{"compound": "La-doped wurtzite Al₀.₆₇Sc₀.₃₃N with La on 2.08% of cation sites", "system": "stress-free, one quasi-random Al31Sc16LaN48 cell", "method": "r2SCAN+rVV10", "density [g cm⁻³]": 3.508, "effective polar phonon frequency perpendicular to c [1/cm]": 593, "effective polar phonon frequency along the c axis [1/cm]": 476}
{"compound": "gas-phase electron-impact dissociative ionization e + SiCl₂(OH)₂ → SiCl(OH)₂⁺ + Cl + 2e", "method": "B2GP-PLYP-D3(BJ)//ωB97X-D3(BJ)", "remark": "not checked against measurements", "thermochemical onset at 0 K [eV]": 11.95}
{"compound": "amorphous hydrogenated silicon carbonitride (a-SiCN:H) containing 39 at.% hydrogen (Si₃₆N₂₂C₂₈H₅₄ model)", "system": "reaction Si-N + CH3OH → Si-OCH3 + H-N of one molecule with one Si-N bond, at one 1.77 Å bond picked as typical, with the attacked Si bonded to 1 N and 3 C, and the leaving N to 3 Si at angles of 113° and 119° to the bond, before the molecule comes", "method": "r2SCAN+rVV10", "remark": "the glass is a bond-switching model", "QTAIM charge of the attacked Si center [e]": 2.87, "net Bader charge on the departing N [e]": -2.33}
{"compound": "OH-terminated amorphous SiO₂ (4.1 OH nm⁻²)", "system": "reaction O-H* + MoO2Cl2 → O-MoO2Cl* + HCl at a full inhibitor layer of CF3COOH (bound by CF3COOH + OH* → C2O2F3* + H2O; 3.4 per nm²), 1.45 nm² cell, gas at 10 Pa", "method": "transition-state theory on optB88-vdW//r2SCAN+rVV10", "remark": "not checked against measurements; one patch of a glass that a learned potential made; the slab has a lower form; with estimated vibrations", "Arrhenius E_a of the reaction from the adsorbed state at 400 °C [eV]": 1.30, "log10 of the first-order rate constant for reaction of the adsorbed species, in s⁻¹, at 400 °C": 1.8, "log10 of the reverse rate constant in s⁻¹ at 400 °C": 8.7, "log10 of the probability of reaction per gas-surface collision at 400 °C": -11.7}
{"compound": "gas-phase dissociation TiCl3(NEt2)⁺ → TiCl2(NEt2) + Cl⁺", "method": "ωB97M-V//ωB97X-D3(BJ)", "remark": "not checked against measurements; the ion is at best metastable", "0 K dissociation energy [eV]": 8.42}
{"compound": "gas-phase dissociation RhMe(CO)2 → RhMe(CO) + CO", "method": "CCSD(T)//ωB97X-D3(BJ)", "remark": "not checked against measurements", "bond dissociation energy (BDE) at 0 K [eV]": 1.43}
{"compound": "the third transition state in the aqueous cleavage of the Si-Ge bond of SiH3-GeH3 (a cluster model of SiGe) by HF2⁻", "system": "3 further explicit waters, etchant at 1 mol/L, associative path; at this point: 2 H transfers", "method": "ωB97M-V/SMD//B3LYP-D4", "Wiberg bond order (WBO) of the silicon–germanium bond to the leaving group": 0.04, "IAO charge on the central Si atom [e]": 1.07, "IAO charge on the leaving Ge [e]": -0.11}
{"compound": "monoclinic (P21/c) HfO2 with La on 12.5% of the cation sites and compensating vacancies on 3.12% of the O sites", "system": "stress-free, one quasi-random Hf28La4O62 cell", "method": "r2SCAN+rVV10", "tr(ε^S)/3 (static, relative)": 18.5, "smallest principal component of the clamped static dielectric tensor": 16.0, "intermediate principal clamped static permittivity ε^S": 19.0, "largest principal low-frequency dielectric constant, clamped (fixed strain)": 20.5}